According to PBEsol, Rh2NiAgAl12 (#139) (at 4 GPa) has a volumetric change of -3.240 %.

At the PBEsol level, Ta2Nb4CN2 (C2) (+1% uniaxial strain along [001]) shows a theoretical band gap of 0.00 eV.

At the LDA level, CsKO (#216) (-0.8% biaxial strain in the (111) plane) shows a static εr of 11.3.

According to LDA (VWN), ordered AuIn0.5Al1.5 (#42) has an average DOS within approximately ±0.2 eV of the Fermi level of 0.355 states/eV per atom.

At the PBEsol level, Ruddlesden–Popper Sr3Ti2O7 (#139) shows a reciprocal of the direction-averaged inverse hole effective mass of 1.341 m0.

According to PBE, ZnTe (+1.5% biaxial strain in the (001) plane, other dimensions held) has an elastic strain energy of 3.907 meV per atom and an average in-plane stress (tensile positive) of 1.392 GPa.

According to PBE, SnSi7 (P-43m) (+0.5% biaxial strain in the (001) plane) has a theoretical band gap of 0.20 eV.

According to RPBE, CdZrNi2In (#65) has an average DOS within approximately ±0.2 eV of the Fermi level of 0.599 states/eV per atom.

At the MACE-MPA-0 (machine-learned potential) level, ordered In0.5Ga0.5Sb (#8) (P1 order) shows an arithmetic mean of the Voigt and Reuss shear moduli of 21.28 GPa, a VRH-averaged elastic modulus E of 55.11 GPa, a Poisson's ratio (Voigt–Reuss–Hill average) of 0.295, an empirically estimated Vickers hardness of 3.213 GPa, a polycrystalline longitudinal sound velocity of 3.676 km/s and a transverse elastic wave velocity in the polycrystal of 1.983 km/s.

According to PBEsol, CaSb2TiS6 (#146) has a ΔEf of -0.93 eV/atom.

According to MACE-MPA-0 (machine-learned potential), WCoCuAl (P4mm) (+1% uniaxial strain along [100]) has an average volume per atom of 13.1 Å³/atom.

According to PBE+D3(BJ), PbSnI6 (#146) (+0.75% shear strain between [1-100] and [0001]) has an elastic strain energy of 0.040 meV per atom and a σ_shear of 0.042 GPa.

At the PBE level, NbMoN2 (#187) (+1% biaxial strain in the (0001) plane) shows an average DOS within approximately ±0.2 eV of the Fermi level of 0.479 states/eV per atom, a mean magnitude of the group velocity on the Fermi surface of 3.755 10⁵ m/s, an elastic strain energy of 4.202 meV per atom and an average in-plane stress (tensile positive) of 6.318 GPa.

According to PBEsol, Li2AgAl (#216) (on the lattice of Li2AgSn) has a lowest q = 0 optical phonon frequency ν_opt (minus sign if imaginary) of 138.1 cm^-1.

According to PBE, Li4SrSe2Br2 (#123) (-0.75% uniaxial strain along [110]) has a conduction-band effective mass of 0.68 m0.

According to PBE, CuGaBSe4 (#82) has an average volume per atom of 21.0 Å³/atom.